First-principles data

compound & space group & system & theory & calculated band-gap energy [eV] & observed \\
\hline
CdMgSSe & Cm, monoclinic & (010)-oriented surface, 10.4 Å film & HISS & 3.53 & - \\
Ga₄CuAg & P4/mmm, tetragonal & - & DFT (r2SCAN) & 0.00 & - \\
Pd3Pt3Ge8 & P2/m & - & DFT (PBEsol) & 0.00 & - \\
InPd₂La₃Mg₃ & P6̄2m, hexagonal & (101̄0)-oriented surface, 13.0 Å film & DFT (r2SCAN) & 0.00 & - \\
Ag₂YLaO₂ & Imma, orthorhombic & - & hybrid DFT (HSE06) & 0.00 & - \\
Ni₂NbZrGe₄ & P4mm, tetragonal & - & HISS & 0.00 & - \\
GaNi₂Ti₂ & P4/mbm, tetragonal & (100)-oriented surface, 10.0 Å film & DFT (r2SCAN) & 0.00 & - \\
NbZrN & P4/nmm, tetragonal & (100)-oriented surface, 9.9 Å film & HSE12s & 0.00 & - \\
Al₂In₃N₃P₂ & Cm, monoclinic & (010)-oriented surface, 5.4 Å film & hybrid DFT (HSE06) & 1.41 & - \\
Ag₈Au₃ & - & (100) film, about 9 Å thick ({510} on the underlying cubic axes) & hybrid DFT (HSE06) & 0.00 & - \\
ZnNiIrBa & R3m, rhombohedral & (112̄0)-oriented surface, 8.5 Å film & hybrid DFT (HSE06) & 0.00 & - \\
Ti₆CN₂ & P4₂/mnm, tetragonal & (001)-oriented surface, 13.7 Å film & hybrid DFT (HSE06) & 0.00 & - \\
Cd₃Se₂Te & Imm2, orthorhombic & (010)-oriented surface, 13.2 Å film & hybrid DFT (HSE06) & 1.76 & - \\
Pb3SnSe4 & I4/mmm & (100) surface, 15.2 Å film & hybrid DFT (HSE06) & 0.70 & - \\
Mo₃Ti₄ & C2/m, monoclinic & (001)-oriented surface, 10.4 Å film & hybrid DFT (HSE06) & 0.00 & - \\
AuTa₆Sb & P4̄m2, tetragonal & - & hybrid DFT (HSE06) & 0.00 & - \\
CuAu₅ & P4/mmm, tetragonal & (110)-oriented surface, 6.1 Å film & hybrid DFT (HSE06) & 0.00 & - \\
trinickel phosphide & Cmcm, orthorhombic & - & PBEsol+DMFT & 0.00 & Ni3P (I-4): band gap = 0 eV (a metal, no gap) \\
NaKRb₃CsAs₂ & P3m1, trigonal & - & MS1 & 0.38 & - \\
NiSr₂O₄ & I4/mmm, tetragonal & - & hybrid DFT (HSE06) & 0.00 & - \\
CuAg & P4/mmm, tetragonal & (110)-oriented surface, 4.1 Å film & hybrid DFT (HSE06) & 0.00 & - \\
RhSb & Pnma, orthorhombic & (001)-oriented surface, 6.3 Å film & r²SCAN+SOC & 0.00 & - \\
Hg₃S₂Te & Cc, monoclinic & (010)-oriented surface, 6.5 Å film & HSEsol & 1.62 & - \\
SnAg & P63/mmc & - & hybrid DFT (HSE06) & 0.00 & - \\